Calculated properties

The V$_{\mathrm{In}}$-Mg$_{\mathrm{In}}$ associate in bixbyite In$_{2}$O$_{3}$ (at the global minimum of its migration energy profile) was studied in PBEsol (remark: the pair may not be bound; a rival form or path lies close; not checked against measurements), where its lowest principal value of the elastic dipole (positive if it expands the crystal) (charge -4, Fermi level at the valence band top) equals 4.1 eV, its middle principal value of the elastic dipole (positive if it expands the crystal) (charge -4, Fermi level at the valence band top) equals 5.1 eV and its highest principal value of the elastic dipole (positive if it expands the crystal) (charge -4, Fermi level at the valence band top) equals 10.2 eV.
The point defect S$_{\mathrm{O}}$ in monoclinic ZrO$_{2}$ (most stable configuration of each charge state) was studied in HSE06 (remark: not checked against measurements), where its lowest principal value of the elastic dipole (positive if it expands the crystal) (charge 0) equals -3.8 eV, its middle principal value of the elastic dipole (positive if it expands the crystal) (charge 0) equals 6.9 eV and its highest principal value of the elastic dipole (positive if it expands the crystal) (charge 0) equals 22.8 eV.